compound & case & functional & remark & result \\
\hline
WO$_{2}$Cl$_{2}$(g) + (CH$_{3}$)$_{3}$CNH$_{2}$(g) → WO$_{2}$((CH$_{3}$)$_{3}$CNH)Cl(g) + HCl(g) & - & r2SCAN-D4//ωB97X-D3(BJ) & the same calculation in ωB97M-V missed its lab check on transition metals' reaction enthalpies & H(products) − H(reactants) at 298 K 14.9 kJ/mol \\
gas-phase protolysis Ni(dmap)2 + N2H4 → Ni(NH2NH)(dmap) + Hdmap & Hdmap: 1-dimethylamino-2-propanol, dmap: 1-dimethylamino-2-propoxide & ωB97M-V//ωB97X-D3(BJ) (ωB97X-V for some structures) & this method missed its lab check on transition metals' reaction enthalpies & H(products) − H(reactants) at 298 K 84.6 kJ/mol; Gibbs free energy change for the reaction at 100 °C and 1 bar 68.2 kJ/mol; Gibbs free energy change for the reaction at 200 °C and 1 bar 63.6 kJ/mol; Gibbs free energy change for the reaction at 300 °C and 1 bar 59.0 kJ/mol; Gibbs free energy change for the reaction at 400 °C and 1 bar 54.3 kJ/mol \\
silylation channel of the gas-phase MoI$_{4}$ + Si$_{2}$H$_{6}$ reaction leading to Mo(SiH$_{3}$)I$_{3}$ + SiH$_{3}$I & - & PBE0-D3(BJ)//ωB97X-D3(BJ) & not checked against measurements & H(products) − H(reactants) at 298 K 27.9 kJ/mol \\
the gas-phase ligand exchange Co(Me-amd)2 + BH3 → CoH(Me-amd) + BH2N(C(CH3)(NCH3))(CH3) & Me-amd: N,N'-dimethylacetamidinate & ωB97M-V//ωB97X-D3(BJ) & not checked against measurements & H(products) − H(reactants) at 298 K -2.9 kJ/mol; Gibbs free energy change for the reaction at 100 °C and 1 bar -21.0 kJ/mol; Gibbs free energy change for the reaction at 200 °C and 1 bar -26.3 kJ/mol; Gibbs free energy change for the reaction at 300 °C and 1 bar -31.6 kJ/mol; Gibbs free energy change for the reaction at 400 °C and 1 bar -37.0 kJ/mol \\
gas-phase ligand-exchange reaction SnH(CH$_{3}$)$_{3}$ + BH$_{3}$ → SnH$_{2}$(CH$_{3}$)$_{2}$ + BH$_{2}$CH$_{3}$ & - & PBE0-D3(BJ)//ωB97X-D3(BJ) & not checked against measurements & H(products) − H(reactants) at 298 K -36.0 kJ/mol \\
protonolysis reaction Hf(CH$_{3}$O)Cl$_{3}$(g) + CH$_{3}$OH(g) → Hf(CH$_{3}$O)$_{2}$Cl$_{2}$(g) + HCl(g) & - & PBE0-D3(BJ)//ωB97X-D3(BJ) & the same calculation in ωB97M-V missed its lab check on transition metals' reaction enthalpies & H(products) − H(reactants) at 298 K 14.0 kJ/mol \\
the gas-phase protolysis Cu(dmap)2 + (CH3)2NNH2 → Cu(CH3N(CH3)NH)(dmap) + Hdmap & Hdmap: 1-dimethylamino-2-propanol, dmap: 1-dimethylamino-2-propoxide & PW6B95-D3(BJ)//ωB97X-D3(BJ) & the same calculation in ωB97M-V missed its lab check on transition metals' reaction enthalpies & H(products) − H(reactants) at 298 K 81.8 kJ/mol \\
the gas-phase protolysis AlH(CH3)I + HI → AlHI2 + CH4 & - & CCSD(T)//ωB97X-D3(BJ) & - & H(products) − H(reactants) at 298 K -143.1 kJ/mol \\
gas-phase reaction Hf(CH3)2Cp2 + SiH3OSiOSiH3 → Hf(Si(CH3)(OSiH3)2)(CH3)Cp2 & second reactant: a molecular model of a twofold Si, which is a silylene; surface modeled: silica & PBE0-D3(BJ)//ωB97X-D3(BJ) & not checked against measurements & H(products) − H(reactants) at 298 K -185.8 kJ/mol \\
the gas-phase oxidative addition Ru(cymene) + CH4 → RuH(cymene)(CH3) & cymene: p-cymene & r2SCAN-D4//ωB97X-D3(BJ) (ωB97X-V for some structures) & the same calculation in ωB97M-V missed its lab check on transition metals' reaction enthalpies & H(products) − H(reactants) at 298 K -109.9 kJ/mol \\
the gas-phase ligand exchange VCl4 + SiH(CH3)3 → VHCl3 + SiCl(CH3)3 & - & PBE0-D3(BJ)//ωB97X-D3(BJ) & not checked against measurements & H(products) − H(reactants) at 298 K 20.2 kJ/mol \\
gas-phase abstraction Cu(P(CH3)3)(acac) + NH2 → Cu(CH3C(O)CHC(CH2)O)(P(CH3)3) + NH3 & acac: acetylacetonate & PW6B95-D3(BJ)//ωB97X-D3(BJ) & the same calculation in ωB97M-V missed its lab check on transition metals' reaction enthalpies & H(products) − H(reactants) at 298 K -56.0 kJ/mol \\
the gas-phase abstraction Ta(CH3)3Cl2 + CH3 → Ta(CH3)3Cl + CH3Cl & - & PW6B95-D3(BJ)//ωB97X-D3(BJ) & the same calculation in ωB97M-V missed its lab check on transition metals' reaction enthalpies; strong spin-orbit coupling is left out & H(products) − H(reactants) at 298 K 70.2 kJ/mol \\
the gas-phase ligand exchange HfHCl3 + BH3 → HfH2Cl2 + BH2Cl & - & PBE0-D3(BJ)//ωB97X-D3(BJ) & not checked against measurements & H(products) − H(reactants) at 298 K 109.1 kJ/mol \\
gas-phase protolysis Ti(CH3)2Cp2 + N2H4 → Ti(NH2NH)(CH3)2Cp + CpH & - & ωB97M-V//ωB97X-D3(BJ) & this method missed its lab check on transition metals' reaction enthalpies & H(products) − H(reactants) at 298 K 33.3 kJ/mol; Gibbs free energy change for the reaction at 100 °C and 1 bar 20.9 kJ/mol; Gibbs free energy change for the reaction at 200 °C and 1 bar 17.5 kJ/mol; Gibbs free energy change for the reaction at 300 °C and 1 bar 14.0 kJ/mol; Gibbs free energy change for the reaction at 400 °C and 1 bar 10.4 kJ/mol \\
the gas-phase abstraction WO2Cl2 + GeH3 → WO2Cl + GeH3Cl & - & PW6B95-D3(BJ)//ωB97X-D3(BJ) & the same calculation in ωB97M-V missed its lab check on transition metals' reaction enthalpies; strong spin-orbit coupling is left out & H(products) − H(reactants) at 298 K 36.5 kJ/mol \\
gas-phase reaction cyclo[CH2CH2CHCHCHCHCHCH] → cyclo[CCCH2CH2CHCHCHCH] + H2 & - & RPBE//PBE0-D3(BJ) & not checked against measurements & 298 K enthalpy of reaction 113.7 kJ/mol \\
the gas-phase ligand exchange SnH3(CH3) + AlH3 → SnH4 + AlH2(CH3) & - & r2SCAN-D4//ωB97X-D3(BJ) & not checked against measurements & H(products) − H(reactants) at 298 K -25.8 kJ/mol \\